First-principles data

* (1 0 1)-oriented tetragonal WGe2 surface (No. 139), d_slab = 9.2 Å: r2SCAN meta-GGA calculated band gap 0.00 eV
* orthorhombic Ru6V5Si (No. 65): r2SCAN meta-GGA calculated band gap 0.00 eV
* monoclinic ZnCd4STe4 (No. 5): r2SCAN meta-GGA calculated band gap 1.07 eV
* orthorhombic AlScHg4Rb2Te8 (No. 16): DD-RSH-CAM calculated band gap 2.21 eV
* ZnNi2Sc2, slab cut parallel to the (010) plane, ≈8-Å-thick layer, indices in the ordered crystal's lattice basis: HSE06 hybrid DFT calculated band gap 0.00 eV
* orthorhombic Pb2SBr2 (No. 63), isolated sheet, 1L nanosheet: mBEEF calculated band gap 2.40 eV
* (0 1 0)-oriented orthorhombic Au2TlRbI4 surface (No. 23), d_slab = 8.5 Å: r2SCAN meta-GGA calculated band gap 2.93 eV
* (1 0 0)-oriented tetragonal Li2KF3 surface (No. 139), d_slab = 3.8 Å: HSE06 hybrid DFT calculated band gap 7.67 eV
* Al2GaNiPd2Hf3, slab cut parallel to the (010) plane, t_film ≈ 12 Å, surface ∥ parent {10-10}_hex, Pt replacing the outermost Pd: HSE12 calculated band gap 0.00 eV
* orthorhombic AlMgAu4Pd6 (No. 38): r2SCAN-L calculated band gap 0.00 eV
* monoclinic Sr2AlGeBi (No. 11): WC calculated band gap 0.00 eV
* tetragonal AgCuPd4Sc6 (No. 139): TM calculated band gap 0.00 eV
* tetragonal AgPd8 (No. 139): OFR2 calculated band gap 0.00 eV
* rhombohedral Sn2O3 (No. 148), isolated sheet, 2-layer slab: HSE06 hybrid DFT calculated band gap 3.60 eV
* orthorhombic CdNaRbSe2 (No. 66): DFT (PBEsol) calculated band gap 1.34 eV
* NbPo2H (R3m), sheet, 3 layers: HISS calculated band gap 1.35 eV
* Ag4CuIn (Amm2), (010) surface, 8.8 Å film: HSE06 hybrid DFT calculated band gap 0.00 eV
* PtCo2Mo, slab cut parallel to the (100) plane, roughly 7 angstroms thick: DFT (PBEsol) calculated band gap 0.00 eV
* Nb6SeS (Pm-3): HSE06 hybrid DFT calculated band gap 0.00 eV
* SiO2 (I41/amd): HSE06 hybrid DFT calculated band gap 8.20 eV [experimental value: SiO2 (α-quartz, P3121): band gap 8.9 eV]
* monoclinic AlRuCoNb2 (No. 15): optB88-vdW calculated band gap 0.00 eV
* monoclinic AlGaMgS3Se (No. 8): HSE06 hybrid DFT calculated band gap 3.33 eV
* (0 1 0)-oriented orthorhombic LuSeO3Cl surface (No. 62), d_slab = 10.2 Å: HISS calculated band gap 6.63 eV
* (10-11)-oriented rhombohedral CoFe2Mn2 surface (No. 166), d_slab = 8.4 Å: r2SCAN meta-GGA (remark: doubtful: the cell isn't fully relaxed) calculated band gap 0.00 eV
* (1 0 0)-oriented tetragonal CuPt2Hf surface (No. 139), d_slab = 4.0 Å: HSE06 hybrid DFT calculated band gap 0.00 eV
* (0 0 1)-oriented monoclinic Zr4N5 surface (No. 12), d_slab = 20.4 Å: DFT (PBEsol) calculated band gap 0.00 eV
* (1 0 1)-oriented tetragonal CuFe4Hf5 surface (No. 123), d_slab = 9.1 Å: HSE06 hybrid DFT calculated band gap 0.00 eV
* (1 0 1)-oriented tetragonal Pd4RhSc5 surface (No. 123), d_slab = 12.8 Å: HISS calculated band gap 0.00 eV
* RbCaCO3F (P-6m2), (11-20) surface, 12.8 Å film: DFT (PBEsol) calculated band gap 4.06 eV
* Zn2LaAs2, slab cut parallel to the (10-11) plane, thickness t ≈ 10 Å (ordered-cell indices), Ga substitution at the outermost Zn sites: HSEsol+SOC calculated band gap 0.00 eV
* (1 1 0)-oriented monoclinic FeSrO2Cl surface (No. 12), d_slab = 10.8 Å: PBEsol+DMFT (remark: not the ground state) calculated band gap 3.87 eV
* (1 0 0)-oriented triclinic AgBaF5 surface (No. 2), d_slab = 8.3 Å: HSE06 hybrid DFT calculated band gap 3.27 eV